Task: estimate the DFT (r2SCAN) result for an O atom (bonded to 1 In, 1 Ga and 2 Zn; 3.80 Å from the defect) at an O vacancy holding one H (charge -1; as H on metal; the missing O was bonded to 1 Ga and 2 Zn; nearest metals Ga at 1.5 Å, Zn at 1.7 Å, Zn at 1.8 Å, Zn at 2.7 Å and Ga at 3.3 Å) in amorphous InGaZnO_x (In/Ga/Zn molar ratio 1/3/6) (remark: not checked against measurements; a learned potential made the glass; metals trap two of the electrons, and in HSE06 such forms are almost never as stable as charge +1; without the cell's charged background, about 0.2 eV higher per unit of positive charge; with the core hole its sign may differ).
Answer: initial-state O 1s core-level shift (CLS) from the mean O binding energy in the defect-free film -0.11 eV and initial-state O 1s core-level shift (CLS) from the same atom's binding energy in the pristine structure -0.32 eV

Task: estimate the DFT (r2SCAN) result for an O atom (bonded to 3 In and 1 Zn; 3.27 Å from the defect) at interstitial H (charge +1; as a hydroxyl; nearest metals Ga at 2.5 Å, In at 2.6 Å, In at 2.6 Å, Zn at 2.8 Å and In at 2.9 Å) in amorphous InGaZnO_x (In/Ga/Zn molar ratio 2/1/1) (remark: not checked against measurements; a learned potential made the glass; without the cell's charged background, about 0.2 eV higher per unit of positive charge; with the core hole its sign may differ).
Answer: initial-state O 1s core-level shift (CLS) from the mean O binding energy in the defect-free film 0.02 eV and initial-state O 1s core-level shift (CLS) from the same atom's binding energy in the pristine structure -0.18 eV

Q: What does DFT (r2SCAN) give for an O atom (bonded to 4 In; 3.73 Å from the defect) at an O vacancy holding one H (charge +1; as H on metal; the missing O was bonded to 2 In, 1 Ga and 1 Zn; nearest metals In at 2.0 Å, In at 2.2 Å, Zn at 2.5 Å, Ga at 2.8 Å and Zn at 3.6 Å) in amorphous In-Ga-Zn oxide (In:Ga:Zn = 5:1:3) (remark: not checked against measurements; a learned potential made the glass; the structure isn't a minimum in HSE06; without the cell's charged background, about 0.2 eV higher per unit of positive charge; with the core hole its sign may differ)?
A: The initial-state O 1s core-level shift (CLS) from the mean O binding energy in the defect-free film is -0.25 eV and the initial-state O 1s core-level shift (CLS) from the same atom's binding energy in the pristine structure is 0.07 eV.

Q: What does DFT (r2SCAN) give for an O atom (bonded to 1 In and 2 Zn; to 1 In and 3 Zn without the defect; 3.91 Å from the defect) at interstitial H (charge +1; as a hydroxyl; nearest metals Zn at 2.4 Å, Zn at 2.4 Å, In at 2.7 Å, In at 2.7 Å and In at 2.7 Å) in amorphous InGaZnO4 of low density (5.24 g/cm³) (remark: not checked against measurements; a learned potential made the glass; without the cell's charged background, about 0.2 eV higher per unit of positive charge; with the core hole its sign may differ)?
A: The initial-state O 1s core-level shift (CLS) from the mean O binding energy in the defect-free film is -0.62 eV and the initial-state O 1s core-level shift (CLS) from the same atom's binding energy in the pristine structure is -0.52 eV.